Calculated properties

crystal & space group & case & theory & remark & result \\
\hline
trigonal AlSiS$_3$ & #162 & - & LDA & - & formation energy -0.93 eV per atom \\
orthorhombic Sn$_4$Cu$_4$PdNi$_7$ & #47 & - & r2SCAN+rVV10 & - & volume 13.1 Å³ per atom \\
rhombohedral TiHf$_5$N$_6$ & #155 & - & r²SCAN & - & lattice constant a 5.391 Å; lattice constant c 16.16 Å \\
tetragonal TlLi$_2$I$_3$ & #115 & neutral Tl monovacancy (V$_\text{Tl}$), 48-atom supercell, referenced to the pure elements & r2SCAN+rVV10 & - & formation energy 2.34 eV \\
α-SnO & #129 & substitutional Cd on the Sn site (Cd$_\text{Sn}$), 1 in every 16 substituted & r2SCAN+rVV10 & - & substitution energy 0.58 eV \\
rhombohedral MnZnCa$_3$O$_6$ & #167 & substitutional Cu on the Zn site (Cu$_\text{Zn}$), 1 in every 4 substituted & HSE06 & not the ground state & calculated widest gap near the Fermi level 3.675 eV; calculated gap between filled and empty levels 3.675 eV; net spin moment of the cell 13 μB; largest spin moment on one atom 2.922 μB \\
TlSe-type GaInTe$_2$ & - & (100) facet, 8.3 Å thin film & PET-OMat-S (machine-learned potential) & - & surface energy 0.10 J/m² \\
Fe2Ni9Zn & P4/mmm & neutral Ni vacancy (site 4 of 4), 48-atom cell & r²SCAN & - & density of states within about 0.4 eV of the Fermi level 0.617 states/eV per atom; spin polarisation near the Fermi level -50.47 %; net spin moment of the cell 45.74 μB; largest spin moment on one atom 3.201 μB \\
monoclinic Pt$_2$Rh$_2$Ti$_3$ & #12 & (001) facet, 12.6 Å thin film & PBEsol & - & work function 4.50 eV \\
orthorhombic NiHfSc & #62 & - & mBEEF & - & density of states within about 0.4 eV of the Fermi level 0.713 states/eV per atom \\
Y2C & - & (10-11) film, about 9 Å thick, with Lu for the outermost Y & PBEsol & - & density of states within about 0.2 eV of the Fermi level 1.011 states/eV per atom \\
hexagonal AlSe & #186 & 2D sheet, 1 ML & rev-vdW-DF2 & - & ionization potential 6.06 eV \\
ZrIrNi & P21/m & - & HSE06 & - & density of states within about 0.4 eV of the Fermi level 0.549 states/eV per atom \\
monoclinic AlGaInN$_3$ & #9 & substitutional Si on the N site (Si$_\text{N}$) (next to 1 Al, 2 Ga and 1 In), 4.17% Si doping & HSE06 & - & calculated widest gap near the Fermi level 0.901 eV; calculated gap between filled and empty levels 0.901 eV; net spin moment of the cell 1 μB; largest spin moment on one atom 0.255 μB \\
CuPS & Pnma & neutral S interstitial, 24-atom cell & LDA & - & density of states within about 0.4 eV of the Fermi level 0.095 states/eV per atom \\
tetragonal GaInCu$_2$S$_4$ & #121 & substitutional Pb on the Cu site (Pb$_\text{Cu}$), 1 in every 8 substituted & mBEEF & doubtful: it includes the strain energy of another functional's geometry & substitution energy 2.12 eV \\
tetragonal Pt$_7$ZrGe$_2$ & #139 & (100) facet, 6.0 Å thin film & PBEsol & - & work function 4.98 eV \\
TiSi2-type Al$_2$Ru & - & substitutional In on the Al site (In$_\text{Al}$), 1 in every 32 substituted & HSE06 & - & substitution energy 1.75 eV \\
rhombohedral GdKTe$_2$ & #166 & (10$\bar{1}$0) facet, 7.7 Å thin film & PBEsol & - & ionization potential 4.50 eV \\
monoclinic ZnCd$_2$Mg$_2$S$_5$ & #8 & (010) facet, 4.0 Å thin film & HSE06 & - & calculated band gap 3.83 eV \\
Ba2RuAlO6 & R-3m & - & PBEsol & not the ground state & largest spin moment on one atom 1.559 μB \\
tetragonal NiCoMo$_2$ & #139 & neutral Mo monovacancy (V$_\text{Mo}$), 32 atoms per supercell & PBEsol & - & density of states within about 0.4 eV of the Fermi level 0.939 states/eV per atom; spin polarisation near the Fermi level 1.20 %; net spin moment of the cell 2.307 μB; largest spin moment on one atom 0.301 μB \\
Pd7GaAs2 & I4/mmm & neutral As vacancy, 30-atom cell, from the pure elements & r²SCAN & - & formation energy 2.04 eV \\
orthorhombic ReUB$_4$ & #65 & (010) facet, 13.9 Å thin film & r²SCAN & - & work function 3.09 eV \\
Y$_2$OBr$_2$ & - & neutral O monovacancy (V$_\text{O}$) in a sheet, 20 atoms per supercell & r²SCAN & - & height between the outermost atoms 6.771 Å; mean outward shift of the defect site's first shell of neighbours 0.077 Å; largest shift of a host atom 0.129 Å \\
tetragonal CuBa$_2$Ge$_2$O$_7$ & #113 & (100) facet, 8.5 Å thin film & HSE06 & - & surface energy 1.53 J/m² \\
hexagonal Cu$_2$Co$_3$Y & #191 & - & r²SCAN & - & density of states within about 0.4 eV of the Fermi level 0.653 states/eV per atom; spin polarisation near the Fermi level -43.32 %; largest spin moment on one atom 1.703 μB \\
hexagonal InAg$_2$Ca & #194 & (10$\bar{1}$0) facet, 4.1 Å thin film & r²SCAN & - & mean distance to the nearest neighbour 2.862 Å; distance between the film's outermost nuclei 2.649 Å; shortest distance between two atoms 2.806 Å \\
tetragonal Ir$_3$Si & #140 & substitutional Sn on the Ir site (Sn$_\text{Ir}$) (12-fold site), 1 in every 24 substituted & r2SCAN+SOC & - & density of states within about 0.4 eV of the Fermi level 0.486 states/eV per atom \\
monoclinic ZrZn$_2$F$_8$ & #12 & (001) facet, 8.5 Å thin film & PET-MAD-S 1.6 (machine-learned potential) & - & surface energy 0.18 J/m² \\
monoclinic Pd$_8$MnV$_2$ & #12 & - & PBEsol & doubtful & net magnetic moment 0.20 μB per atom \\
triclinic Ba$_2$Se$_3$ & #2 & (001) facet, 19.5 Å thin film & LDA & - & calculated band gap 1.44 eV \\